First-principles data

## tetragonal Sc$_2$BiO (P4/nmm)
r²SCAN+rVV10 results
density: 7.05 g/cm^3
formation energy ΔE$_{cp}$ relative to the most competing phases: 39 meV per atom
E$_{coh}$ per atom: 5.51 eV per atom
density of states at the Fermi energy: 0.45 per eV per atom

## hexagonal KPt$_6$TlB$_2$ (P6/mmm)
r²SCAN+rVV10 results
incompressibility: 175 GPa

## hexagonal TaMnGe (P$\bar{6}$2m)
DFT-r2SCAN results
formation energy from the elements: -0.33 eV per atom

## hexagonal BaNi$_2$Al$_9$ (P6/mmm)
DFT-r2SCAN results
root-mean-square Fermi speed ⟨v_F²⟩^(1/2): 5.80 10⁵ m/s
a-axis plasma energy ħω_p: 3.78 eV
ω$_p$ (E ∥ b): 3.78 eV
plasma frequency for light polarized along c: 4.32 eV

## triclinic Pb$_5$Zr$_5$O$_{14}$ (P1), (012)-oriented surface
r²SCAN+U+rVV10 results
specific surface energy: 1.04 J/m2

## orthorhombic Ag$_2$SnSe$_2$S (Cmc2$_1$)
r²SCAN+rVV10 results
flatness of the Wulff polyhedron: 1.43
proportion of the equilibrium particle surface occupied by the dominant facet type: 40 %
surface energy weighted by Wulff facet area fractions: 0.354 J/m2

## hexagonal CoNb$_4$Se$_8$ (P6$_3$/mmc)
DFT-r2SCAN results
mean atomic volume: 20.4 Å^3/atom

## tetragonal Ti$_4$AlSi$_7$ (I$\bar{4}$m2)
DFT-r2SCAN results
mean atomic volume: 14.3 Å^3/atom

## cubic Rh$_2$NbIn (Fm$\bar{3}$m), (211)-oriented surface
r²SCAN+rVV10 results
specific surface energy: 1.94 J/m2

## hexagonal Sc$_6$RhTe$_2$ (P$\bar{6}$2m)
DFT-r2SCAN results
density: 5.26 g/cm^3
formation energy ΔE$_{cp}$ relative to the most competing phases: 0 meV per atom
E$_{coh}$ per atom: 4.66 eV per atom
density of states at the Fermi energy: 0.91 per eV per atom

## rhombohedral Hf$_2$C (R$\bar{3}$m)
DFT-r2SCAN results
incompressibility: 141 GPa

## Rb4LaBi(IO3)10 (C2)
r²SCANh results
theoretical direct band gap: 4.41 eV
theoretical band gap in the presence of spin-orbit coupling: 4.00 eV
density: 5.03 g/cm^3
formation energy ΔE$_{cp}$ relative to the most competing phases: 1 meV per atom

## orthorhombic Sr$_2$PbO$_4$ (Pbam)
DD-r²SCANH with spin-orbit coupling results
DD-r2SCANH minimum direct gap minus fundamental gap: 0.23 eV

## YBiS3 (P21/m)
DFT-HSE06 results
theoretical bandgap energy: 2.34 eV

## Ca5Al5Sn (P-6m2)
DFT-r2SCAN results
theoretical bandgap energy: 0.00 eV

## Ba3Sc4O9 (R-3)
DFT-r2SCAN results
mean atomic volume: 14.4 Å^3/atom